Computed values

When gaseous RuF (name: ruthenium monofluoride) is calculated with binary-encounter-Bethe (BEB) theory on Hartree-Fock orbitals with an ωB97M-V threshold (remark: not checked against measurements; its ionization threshold is unsure; Hartree-Fock's electronic state may differ from DFT's), the total electron ionization cross section at 10 eV is 0.189 Å², the total electron ionization cross section at 12 eV is 0.589 Å², the total electron ionization cross section at 15 eV is 1.44 Å², the total electron ionization cross section at 20 eV is 2.94 Å², the total electron ionization cross section at 30 eV is 4.88 Å² and the total electron ionization cross section at 50 eV is 6.50 Å².